We ran PET-OMat-S (machine-learned potential) on tetragonal NaSb (P4/mmm, No. 123) (+2% biaxial strain in the (001) plane, other dimensions held) (remark: without LO-TO splitting) and found that its top optical phonon is 160 cm⁻¹.
We ran PET-MAD-S 1.6 (machine-learned potential) on trigonal AlAsIn2P2 (P3m1, No. 156) (remark: without LO-TO splitting) and found that its top optical phonon is 382 cm⁻¹.